First-principles data

formula & symmetry & system & functional & remark & lattice thermal conductivity reduction at 300 K [%] & increase in inverse thermal conductivity at 300 K [m K/kW] \\
\hline
cubic BN & - & fluorine-on-nitrogen substitution, defects of charge +2 at 1 × 10²⁰ cm⁻³, no scattering by free electrons or holes & r²SCAN + T-matrix and Boltzmann transport & this method missed its lab check on dopants that give free carriers; the defect's scattering is probably a little low & 48 & 1.1 \\
diamond-cubic Ge & Fd-3m & Bi on Ge's site, charge +1, no free-carrier scattering, 1e20 defects/cm³ & HSE06 (partly with r²SCAN force constants) + T-matrix and Boltzmann transport & the same calculation in r2SCAN missed its lab check on dopants that give free carriers & 41 & 10 \\
4H-SiC & P6$_{3}$mc, hexagonal & calcium-on-silicon substitution, 4H structure, k site of the Si sublattice, defect charge -2, 1e20 defects per cm³, phonon-carrier scattering excluded, isotropic average & r²SCAN + T-matrix and Boltzmann transport & this method missed its lab check on dopants that give free carriers; the defect's scattering is probably a little low & 57 & 3.1 \\
AlAs & - & zinc interstitial, defects of charge +2 at 1 × 10²⁰ cm⁻³, no scattering by free electrons or holes & r²SCAN + T-matrix and Boltzmann transport & this method missed its lab check on dopants that give free carriers; the defect's scattering is probably a little low & 62 & 16 \\
zinc-blende AlP & F-43m, cubic & vacancy on the Al sublattice, defects of charge -3 at 1 × 10²⁰ cm⁻³, no scattering by free electrons or holes & r²SCAN + T-matrix and Boltzmann transport & this method missed its lab check on dopants that give free carriers; the defect's scattering is probably a little low; the change in the bonds probably reaches beyond the atoms calculated; a lower structure may have been missed; this charge state may not be the stable one & 58 & 13 \\
C & Fd-3m & F on C's site, charge -1, 2 unpaired electrons, no free-carrier scattering, 1e20 defects/cm³ & PBEsol (partly with r²SCAN force constants) + T-matrix and Boltzmann transport & the same calculation in r2SCAN missed its lab check on dopants that give free carriers; leaves out scattering by the defect's spin or reorientation; from a small supercell, whose images affect the defect strongly & 73 & 1.2 \\
wurtzite AlN & P63mc & Cl on N's site, charge +2, no free-carrier scattering, 1e20 defects/cm³, averaged over directions & PBEsol (partly with r²SCAN force constants) + T-matrix and Boltzmann transport & the same calculation in r2SCAN missed its lab check on dopants that give free carriers; the defect's scattering is probably a little low & 52 & 3.5 \\
zinc-blende BP & F-43m, cubic & tin-on-boron substitution, defects of charge +1 at 1 × 10²⁰ cm⁻³, no scattering by free electrons or holes & HSE06 (partly with r²SCAN force constants) + T-matrix and Boltzmann transport & the same calculation in r2SCAN missed its lab check on dopants that give free carriers; from a small supercell, whose images affect the defect strongly & 72 & 4.8 \\
ZnInGaO$_{4}$ & R3m, rhombohedral & arsenic-on-zinc substitution, ordered approximant, 1e20 defects/cc, each with charge +3, excl. free-carrier scattering, directional avg. & PBEsol (partly with r²SCAN force constants) + T-matrix and Boltzmann transport & the same calculation in r2SCAN missed its lab check on dopants that give free carriers; the defect's scattering is probably a little low; the real, disordered material conducts heat much less well; probably a little high, from the phonon mesh & 29 & 17 \\
bixbyite In2O3 & Ia-3 & interstitial B, charge +3, no free-carrier scattering, 1e20 defects/cm³ & HSE06 (partly with r²SCAN force constants) + T-matrix and Boltzmann transport & the same calculation in r2SCAN missed its lab check on dopants that give free carriers; the defect's scattering is probably a little low & 26 & 27 \\
InAs & - & antimony-on-indium substitution, defects of charge +2 at 1 × 10²⁰ cm⁻³, no scattering by free electrons or holes & PBEsol (partly with r²SCAN force constants) + T-matrix and Boltzmann transport & the same calculation in r2SCAN missed its lab check on dopants that give free carriers; the defect's scattering is probably a little low; the host's gap nearly or wholly closes in this functional & 21 & 13 \\
InP & - & lithium-on-indium substitution, defects of charge -2 at 1 × 10²⁰ cm⁻³, no scattering by free electrons or holes & PBEsol (partly with r²SCAN force constants) + T-matrix and Boltzmann transport & the same calculation in r2SCAN missed its lab check on dopants that give free carriers; the defect's scattering is probably a little low; the change in the bonds probably reaches beyond the atoms calculated & 63 & 33 \\
α-Al2O3 & R-3c & Er on Al's site, neutral, 1e20 defects/cm³, averaged over directions & PBEsol (partly with r²SCAN force constants) + T-matrix and Boltzmann transport & the same calculation in r2SCAN missed its lab check; may not be converged in the phonon mesh & 33 & 13 \\
MgO & Fm-3m & interstitial F, charge -1, no free-carrier scattering, 1e20 defects/cm³ & PBEsol (partly with r²SCAN force constants) + T-matrix and Boltzmann transport & the same calculation in r2SCAN missed its lab check on dopants that give free carriers; the defect's scattering is probably a little low; may not be converged in the phonon mesh & 34 & 9.6 \\
cubic BAs & F-43m & Sb on As's site, neutral, 1e20 defects/cm³ & r²SCAN + T-matrix and Boltzmann transport & this method missed its lab check & 85 & 3.8 \\
GaN & - & bismuth-on-gallium substitution, charge state 0, defect concentration 1×10²⁰ cm⁻³, orientational average & PBEsol (partly with r²SCAN force constants) + T-matrix and Boltzmann transport & the same calculation in r2SCAN missed its lab check & 66 & 8.5 \\
ZnO & - & beryllium-on-zinc substitution, charge state 0, defect concentration 1×10²⁰ cm⁻³, orientational average & r²SCAN + T-matrix and Boltzmann transport & this method missed its lab check & 20 & 5.1 \\
β-Ga$_{2}$O$_{3}$ & - & hydrogen interstitial, q = +1, defect density 1×10²⁰ cm⁻³, without phonon-carrier scattering, orientational average & PBEsol (partly with r²SCAN force constants) + T-matrix and Boltzmann transport & the same calculation in r2SCAN missed its lab check on dopants that give free carriers; the defect's scattering is probably a little low; probably a little high, from the phonon mesh; rough, as an atom is too loosely held to be harmonic & 13 & 8.6 \\
Si & - & tantalum substitutional, off-centre Ta configuration, q = +1, n$_{def}$ = 1 × 10^20 cm^-3, phonon–electron scattering omitted & r²SCAN + T-matrix and Boltzmann transport & this method missed its lab check on dopants that give free carriers & 72 & 16 \\
bromellite (BeO) & - & nitrogen-on-oxygen substitution, q = -1, defect density 1×10²⁰ cm⁻³, without phonon-carrier scattering, orientational average & HSE06 (partly with r²SCAN force constants) + T-matrix and Boltzmann transport & the same calculation in r2SCAN missed its lab check on dopants that give free carriers; the defect's scattering is probably a little low; the change in the bonds probably reaches beyond the atoms calculated & 15 & 0.46 \\
GaP & - & oxygen interstitial, defect conc. 1E20/cm³, charge 0 & HSE06 (partly with r²SCAN force constants) + T-matrix and Boltzmann transport & the same calculation in r2SCAN missed its lab check; rough, as an atom is too loosely held to be harmonic & 55 & 11 \\
zinc-blende Ge$_{0.5}$Si$_{0.5}$ & - & calcium-on-silicon substitution, 1×10²⁰ cm⁻³ of off-center calcium in the -2 charge state, ordered host model, no scattering by free electrons or holes & PBEsol (partly with r²SCAN force constants) + T-matrix and Boltzmann transport & the same calculation in r2SCAN missed its lab check on dopants that give free carriers; from a small supercell, whose images affect the defect strongly; the real, disordered material conducts heat much less well; rough, as an atom is too loosely held to be harmonic & 73 & 25 \\
rutile SnO2 & P42/mnm & Sb on Sn's site, charge +1, no free-carrier scattering, 1e20 defects/cm³, averaged over directions & r²SCAN + T-matrix and Boltzmann transport & this method missed its lab check on dopants that give free carriers; the defect's scattering is probably a little low & 4.0 & 0.88 \\
rutile GeO$_{2}$ & P4$_{2}$/mnm, tetragonal & nitrogen-on-oxygen substitution, q = -1, defect density 1×10²⁰ cm⁻³, without phonon-carrier scattering, orientational average & r²SCAN + T-matrix and Boltzmann transport & this method missed its lab check on dopants that give free carriers; the defect's scattering is probably a little low & 4.1 & 0.80 \\